Computed values

compound & symmetry & functional & calculated E_g^QP (G₀W₀) [eV] \\
\hline
TaInBa2O6 & Fm-3m, No. 225 & G₀W₀@r²SCAN & 6.38 \\
LaGaTe2 & P21/m & G₀W₀@r²SCAN & 1.72 \\
Sr5CaO6 & C2/m & G₀W₀@r²SCAN & 5.70 \\